tetragonal YNbGe in P4/nmm by PBEsol => out-of-plane (c-axis) ρλ product 10.77 10⁻¹⁶ Ω m²
trigonal Hf2Mo in P-3m1 by r2SCAN => out-of-plane (c-axis) ρλ product 9.590 10⁻¹⁶ Ω m²
tetragonal WRuNi2 in I4/mmm by r2SCAN => out-of-plane (c-axis) ρλ product 8.783 10⁻¹⁶ Ω m², relative energy vs. the I-4m2 polymorph 36.99 meV/atom
tetragonal Ir5Cu in P4/mmm by r2SCAN => out-of-plane (c-axis) ρλ product 6.834 10⁻¹⁶ Ω m²
trigonal Ga2AlP2As in P-3m1, constrained to the In2AlP2As lattice by PBEsol => out-of-plane (c-axis) ρλ product 11.41 10⁻¹⁶ Ω m²
tetragonal YCuSn in P4/nmm by r2SCAN => out-of-plane (c-axis) ρλ product 39.60 10⁻¹⁶ Ω m²
tetragonal TaNi2Cu in I-4m2 by r2SCAN => out-of-plane (c-axis) ρλ product 32.54 10⁻¹⁶ Ω m²
tetragonal ZrRuZn2 in P4/mmm, constrained to the ZrRuAu2 lattice by PBEsol => out-of-plane (c-axis) ρλ product 12.56 10⁻¹⁶ Ω m²
hexagonal ordered TiCuIn0.5Ga0.5 in P-6m2 by r2SCAN => out-of-plane (c-axis) ρλ product 5.232 10⁻¹⁶ Ω m²
NbAlC in P4/nmm by r2SCAN => out-of-plane (c-axis) ρλ product 14.36 10⁻¹⁶ Ω m²
hexagonal CuInSn in P63mc by r2SCAN => out-of-plane (c-axis) ρλ product 9.984 10⁻¹⁶ Ω m²
trigonal LaHfNi2Ge2 in P-3m1, constrained to the LaTiNi2Ge2 lattice by r2SCAN => out-of-plane (c-axis) ρλ product 16.26 10⁻¹⁶ Ω m²
tetragonal Zn5Ag in P4/mmm, constrained to the Au5Ag lattice by r2SCAN => out-of-plane (c-axis) ρλ product 8.668 10⁻¹⁶ Ω m²
hexagonal ScCu5 in P6/mmm by r2SCAN => out-of-plane (c-axis) ρλ product 6.051 10⁻¹⁶ Ω m²
tetragonal MoZnAl2 in I4/mmm by PBEsol => out-of-plane (c-axis) ρλ product 54.37 10⁻¹⁶ Ω m², Poisson's ratio (Voigt–Reuss–Hill average) 0.209, longitudinal wave velocity of the polycrystalline aggregate 6.971 km/s, shear sound speed (polycrystalline) 4.228 km/s, elastic Debye temperature θD 570.3 K
tetragonal InAl5 in P4/mmm by PBEsol => out-of-plane (c-axis) ρλ product 6.182 10⁻¹⁶ Ω m²
hexagonal Pt2B in P63/mmc by PBEsol => out-of-plane (c-axis) ρλ product 9.343 10⁻¹⁶ Ω m², relative energy vs. the Pnnm polymorph 52.79 meV/atom
tetragonal ZrTiZn in P4/nmm, constrained to the ZrTiCu lattice by r2SCAN => out-of-plane (c-axis) ρλ product 20.05 10⁻¹⁶ Ω m²
hexagonal ordered TiZnIn0.5Ga0.5 in P-6m2 by r2SCAN => out-of-plane (c-axis) ρλ product 50.50 10⁻¹⁶ Ω m²
tetragonal Zr2PdH2 in I4/mmm by PBEsol => out-of-plane (c-axis) ρλ product 10.03 10⁻¹⁶ Ω m²
tetragonal LaCo2B2 in I4/mmm, (001) in-plane biaxial strain of -1% by r2SCAN => out-of-plane (c-axis) ρλ product 11.85 10⁻¹⁶ Ω m², E(ε) − E(0) 2.773 meV/atom, ⟨σ∥⟩ (tension positive) -3.358 GPa
tetragonal LaIrSn3 in I4mm by r2SCAN => out-of-plane (c-axis) ρλ product 21.45 10⁻¹⁶ Ω m²
SrCu2 in I41/amd by r2SCAN => out-of-plane (c-axis) ρλ product 11.14 10⁻¹⁶ Ω m²
rhombohedral HfZrCSe in R3m, constrained to the HfZrCS lattice by PBEsol => out-of-plane (c-axis) ρλ product 148.3 10⁻¹⁶ Ω m²
rhombohedral Ca2Pd3Sb in R-3m by r2SCAN => out-of-plane (c-axis) ρλ product 10.69 10⁻¹⁶ Ω m²
TiNi2As2 in P-3m1 by r2SCAN => out-of-plane (c-axis) ρλ product 9.604 10⁻¹⁶ Ω m²
hexagonal Pd2Cu3In in P-62m, constrained to the Au2Cu3In lattice by r2SCAN => out-of-plane (c-axis) ρλ product 12.18 10⁻¹⁶ Ω m²
tetragonal BaV2P2 in I4/mmm by r2SCAN => out-of-plane (c-axis) ρλ product 35.34 10⁻¹⁶ Ω m²
Mg2YPd3 in P4/mmm by PBEsol => out-of-plane (c-axis) ρλ product 8.901 10⁻¹⁶ Ω m²
YCuNiB2C in I-4m2 by r2SCAN => out-of-plane (c-axis) ρλ product 15.32 10⁻¹⁶ Ω m²
rhombohedral BaPd2Zn in R-3m by r2SCAN => out-of-plane (c-axis) ρλ product 29.89 10⁻¹⁶ Ω m²
tetragonal LaNi3Si in P4mm, constrained to the LaPd3Si lattice by r2SCAN => out-of-plane (c-axis) ρλ product 14.11 10⁻¹⁶ Ω m²